First-principles data

Task: estimate the HSE06 result for the point defect Te_S (3-fold site) in Al₂S₃ [No. 109] (1 out of 24).
Answer: theoretical widest DOS gap near the Fermi level EF 3.638 eV and theoretical electronic gap between occupied and empty levels 3.638 eV
In experiments on undoped Al2S3 (α, P61), the band gap is 4.1 eV (300 K).

Task: estimate the r2SCAN+SOC result for the (010) facet of Y₆Bi₃TeSe₂ [No. 12] (6.4 Å slab).
Answer: WF 3.22 eV